TASK predicts that an O vacancy near the interface of nitrided SiO2 on 4H-SiC(11-20) (at a depth of 3.4 Å in amorphous SiO$_2$ from interface 1, 2-fold coordinated by Si) (remark: one site in one model; one charge is only metastable; the same calculation in HSE06 missed its lab check) has a defect level (+2/+1) above E$_V$ of 4H-SiC of -0.36 eV, a defect level (+2/0) above E$_V$ of 4H-SiC of -0.79 eV and a defect level (+1/0) above E$_V$ of 4H-SiC of -1.21 eV.